Computed values

Bi3IrO7 in Cmcm, Se substituting for Bi (Se_Bi) (4-fold site), sublattice concentration 1/12; DFT-PBEsol (remark: doubtful: the cell's symmetry or starting geometry may have kept it from a lower structure); lattice constant a: 7.721 Å; lattice constant b: 10.56 Å; lattice constant c: 7.415 Å; mean distance from the doped site to its 4 nearest neighbours: 2.070 Å; change in volume per atom: -1.130 %
Al4ZnAs4Se (11-20) in R3m, film 6.0 angstroms in thickness; vdW-DF3-opt2; ionization potential: 5.51 eV
PdV (001) in P4/nmm, film 17.8 angstroms in thickness; DFT-PBEsol; density of states within about 0.2 eV of the Fermi level: 1.238 states/eV per atom
AlNiRu2Ti2 in P3m1, neutral Ni-on-Al antisite (Ni_Al), 36-atom supercell; DFT-HSE06; density of states within about 0.4 eV of the Fermi level: 0.471 states/eV per atom